DFT results

Y<sub>Hf</sub> in HfO<sub>2</sub> (Pca2<sub>1</sub>) (charge 0, spin 1/2, about C1 symmetry, nucleus: O with 3 Hf at 2.05 to 2.15 Å, 2.71 Å from the atom with the most spin) was studied in r2SCAN on HSE06 geometries (remark: a lower, rearranged state exists; the defect's images may have set the spin's place; the electron may be partly the host's own), where its quadrupolar coupling constant χ of oxygen-17 equals 0.90 MHz and its N↑ − N↓ in the atom's Voronoi cell equals 0.054 electrons.